Simulation summary

[r2SCAN+U] DyNiPtO₄ [P1̄, No. 2]: volume = 11.6 Å³ per atom
[r2SCAN+U+rVV10] CrSbF10 [P21/c]: volume = 12.9 Å³ per atom